Calculated properties

At the ωB97M-V/SMD//B3LYP-D4 level, Si–O bond cleavage in SiF3-OSi(OH)3 (a cluster model of SiO2) by F⁻ in aqueous solution (associative attack at 1 molar etchant, with 6 more water molecules included explicitly) (remark: this method missed its lab check) shows a Gibbs energy barrier at 25 °C (largest rise from the reactants or any minimum reached first) of 26.8 kJ/mol and a log10 of the Eyring rate per bond in s⁻¹ (25 °C, 1 mol/L of etchant) of 8.1. At the ωB97M-V/SMD//B3LYP-D4 level, Si-N cleavage by F⁻(aq) + NH4⁺(aq) in Si(OH)F2-NHSiH3 (SiN cluster model) (microsolvated by 3 additional H2O, c(preassociated etchant) = 1 mol/L, associative path) (remark: this method missed its lab check; ωB97M-V's Si-N barriers are far below those from measured etch rates) shows a Gibbs energy barrier at 25 °C (largest rise from the reactants or any minimum reached first) of 48.6 kJ/mol and a log10 of the Eyring rate per bond in s⁻¹ (25 °C, 1 mol/L of preassociated etchant) of 4.3. At the PBE0-D3(BJ)/SMD//B3LYP-D4 level, aqueous-phase scission of the silicon–germanium bond in SiH2(GeH3)-GeH3 (a molecular model for SiGe) by HF (1 further explicit water, etchant at 1 mol/L, associative path) (remark: this method missed its lab check; ωB97M-V's barriers for Ge and SiGe are far above those from measured etch rates) shows a Gibbs energy barrier at 25 °C (largest rise from the reactants or any minimum reached first) of 139.1 kJ/mol and a log10 of the Eyring rate per bond in s⁻¹ (25 °C, 1 mol/L of etchant) of -11.6. At the ωB97M-V/SMD//B3LYP-D4 level, the Si–N bond-breaking reaction of Si(NH2)(OH)2-NH2 (a cluster representing silicon nitride) with HF and HCl in water (explicit solvation by 3 extra waters, 1 molar etchant in preassociated form, associative channel, distinct from the lowest channel identified) (remark: this method missed its lab check; ωB97M-V's Si-N barriers are far below those from measured etch rates) shows a Gibbs energy barrier at 25 °C (largest rise from the reactants or any minimum reached first) of 46.6 kJ/mol. At the r2SCAN-D4/SMD//B3LYP-D4 level, the oxidative attack of aqueous H2O2, accompanied by the F⁻ ion, on the Ge–Si bond of the SiGe model cluster Ge(SiH3)3-SiH3 (3 further explicit waters, etchant at 1 mol/L, its parts already together, a second alternative to the lowest path found, multistep oxidation) (remark: this method missed its lab check; ωB97M-V's barriers for Ge and SiGe are far above those from measured etch rates) shows a Gibbs energy barrier at 25 °C (largest rise from the reactants or any minimum reached first) of 70.2 kJ/mol. According to PBE0-D3(BJ)/SMD//B3LYP-D4, Si–Ge bond oxidation in Si(GeH3)2(OH)-GeH3 (SiGe cluster model) by aqueous H2SO5 (microsolvated by 3 additional waters, 1 M etchant with its components preassociated, oxidation via a stepwise route) (remark: this method missed its lab check; ωB97M-V's barriers for Ge and SiGe are far above those from measured etch rates) has a Gibbs energy barrier at 25 °C (largest rise from the reactants or any minimum reached first) of 81.1 kJ/mol and a log10 of the Eyring rate per bond in s⁻¹ (25 °C, 1 mol/L of preassociated etchant) of -1.4. At the LC-ωPBE-D3(BJ)/SMD//B3LYP-D4 level, aqueous-phase scission of the germanium–silicon bond in GeH2(SiH3)-SiH3 (a molecular model for SiGe) by HF (microsolvated by 4 additional H2O, c(etchant) = 1 mol/L, direct path without an adduct) (remark: this method missed its lab check; ωB97M-V's barriers for Ge and SiGe are far above those from measured etch rates) shows a Gibbs energy barrier at 25 °C (largest rise from the reactants or any minimum reached first) of 180.2 kJ/mol and a log10 of the Eyring rate per bond in s⁻¹ (25 °C, 1 mol/L of etchant) of -18.8. At the ωB97M-V/C-PCM//B3LYP-D4 level, the aqueous cleavage of the W-O bond of WO2(OH)-OWO2OH (a cluster model of WO3) by HF2⁻ (1 further explicit water, etchant at 1 mol/L, a path on which the metal first binds the new group) (remark: this method missed its lab check; the metal has fewer neighbors than in many solids, so may react far more easily than its film; the metal may hold too few waters; with so few waters the barrier may be far off; ωB97M-V's barriers on metals are below measured ones; forms with a further bridge, which can be much lower, were left out) shows a Gibbs energy barrier at 25 °C (largest rise from the reactants or any minimum reached first) of 44.1 kJ/mol and a log10 of the Eyring rate per bond in s⁻¹ (25 °C, 1 mol/L of etchant) of 5.1.